{"formula": "Cd2 Mg3 S6 Zn1", "sg": "Pm, #6", "xc": "vdW-DF3-opt1", "remark": "doubtful: it includes the strain energy of another functional's geometry", "energy of mixing from CdZn2S3 and CdMg2S3 in the R3m structure [meV/atom]": 4.549}